Benchmark for KCuSnSe3 (C2/c)

### Band gap
| source | value | notes |
|---|---|---|
| experiment | 1.04 eV | - |
| HSE06 | 0.90 eV | calculated |
| r2SCAN+rVV10 | 0.21 eV | calculated |